Within DFT-r2SCAN, Zr3Te (I-4) is found to have a shear modulus of 42.5 GPa, a Young's modulus of 113 GPa, a Poisson ratio of 0.33, a density of 7.25 g/cm³, a hydrostatic bulk modulus of 111 GPa and a universal anisotropy index of 0.24.